Simulation summary

orthorhombic PbZrF6 (No. 67) | r2SCAN | mean Bader basin volume (Pb): 20.6 Å³ | mean Bader basin volume (Zr): 9.3 Å³ | mean Bader basin volume (F): 13.8 Å³
monoclinic PtUSe4 (No. 10) | r2SCAN+rVV10 | mean Bader basin volume (Pt): 18.9 Å³ | mean Bader basin volume (U): 19.3 Å³ | mean Bader basin volume (Se): 27.3 Å³